DFT results

compound & case & method & remark & log10 of the uptake rate ratio of Co(0001) to SiO2 at 250 °C \\
\hline
clean Co(0001) compared with amorphous SiO2 with an OH density of 4.1 nm⁻² & initial uptake of MoCl5 after the inhibitor (dimethylamino)trimethylsilane (100 Pa; a layer with a one-molecule gap in each cell wherever it stays), p_precursor = 10 Pa & transition-state theory on rev-vdW-DF2//r²SCAN+rVV10 (no better than guessing on published processes) & this method missed its lab check on sticking probabilities; first steps on ideal surfaces, not a film's selectivity; one patch of a glass that a learned potential made; the slab has a lower form; this approach missed its lab check on selectivity; uptake on Co(0001) is rough & 8.4 \\